TaSi₂ [P6₂22, #180], C bound to the Si vacancy, C with 5 Si and 5 Ta neighbors by r²SCAN => closest C-Si contact 2.38 Å, closest C-Ta contact 2.40 Å, distance from C to the nearest ideal Si lattice site (vacant) 0.13 Å
Hf–N bond scission by HCl(aq) in the HfF₃-NHHf(OH)₃ cluster model of an oxidized Hf nitride surface, 3 additional explicit water molecules, 1 M preassociated etchant, incoming ligand binds to the metal first by LC-ωPBE-D3(BJ)/SMD//B3LYP-D4 (remark: this method missed its lab check; the change with temperature is unreliable; the metal has fewer neighbors than in many solids, so may react far more easily than its film; the metal may hold too few waters; ωB97M-V's barriers on metals are below measured ones; forms with a further bridge, which can be much lower, were left out) => log10(k_Eyring/s⁻¹) per bond at 80 °C with 1 mol/L pre-associated etchant 2.5
rutile SnO₂ [P4₂/mnm, #136], yttrium dopant on a tin site, μ_tot(q = 0) = 1 μB, μ_tot(q = -1) = 0 μB by DD-r2SCAN => acceptor ionization energy (0/−1) 1.19 eV, (0/−1) level's depth below the conduction band minimum 2.80 eV
orthorhombic PbZrO₃, boron dopant on a zirconium site by HSE => closest boron–oxygen distance, charge state +1 1.39 Å, B off-site displacement, q = +1 1.19 Å, closest boron–oxygen distance, charge state -1 1.39 Å, B off-site displacement, q = -1 1.16 Å, closest boron–oxygen distance, charge state -5 1.36 Å, B off-site displacement, q = -5 1.35 Å
amorphous In-Ga-O with In:Ga = 3:1, O atom (bonded to 3 In; 4.00 Å from the defect) at interstitial H (charge +1; as a hydroxyl; nearest metals Ga at 2.4 Å, In at 2.6 Å, In at 2.7 Å, In at 2.8 Å and In at 3.1 Å) by LAK on r2SCAN geometries (remark: such values missed their lab check; a learned potential made the glass) => ¹⁷O quadrupole coupling constant (C_Q) 6.28 MHz
gas-phase abstraction Ta((CH3)3CN)(N(CH3)2)3 + CH3 → Ta(CH3C(CH2)(CH3)N)(N(CH3)2)3 + CH4 by ωB97M-V//ωB97X-D3(BJ) (remark: this method missed its lab check on activation energies) => activation enthalpy ΔH‡ at 298 K for the doublet pathway from isolated reactants 53.3 kJ mol⁻¹
amorphous phase of ZrO₂, reaction Zr-O + H2S → Zr-SH + H-O of one molecule with one Zr-O bond, in the pre-reaction complex at one representative 2.04 Å Zr–O bond, attacked Zr coordinated by 6 O, leaving O by 3 Zr at 106° and 142° to that bond by r2SCAN+rVV10 (remark: a learned potential made the glass; other bonds change too) => Bader charge on the attacked Zr atom 2.63 e, partial charge (Bader) on the leaving O -1.31 e, net Bader charge on the reacting molecule's S 0.03 e, Bader charge of the transferred hydrogen 0.00 e
α-Al2O3 [R-3c], F on O's site next to Zn on Al's site, in its lowest form at each charge by r²SCAN (remark: not checked against measurements) => algebraically smallest eigenvalue of Pij, the elastic dipole tensor, in the 0 charge state (positive if the crystal expands) 6.9 eV, intermediate eigenvalue of the elastic dipole tensor in charge state 0 (positive for lattice expansion) 9.7 eV, largest principal value of the elastic dipole tensor in charge state 0 (positive for lattice expansion) 11.4 eV